At the r2SCAN meta-GGA level, CaMgHgF6 (P42nm) shows a ΔE_hull of 61 meV atom⁻¹, a cohesive energy per atom of 4.23 eV/atom, a mass per unit volume of 4.89 g/cm3 and a ΔEf with SOC of -3.163 eV/atom.